We ran HSE06 on orthorhombic ScSeCl (space group Pmmn) and found that its calculated E_gap is 2.21 eV.
Experiment gives Tl2O3 (Ia-3) a band gap of 1.4 eV. We ran r2SCAN on orthorhombic dithallium trioxide (Tl2O3) (space group Pbcn) and found that its calculated E_gap is 0.00 eV.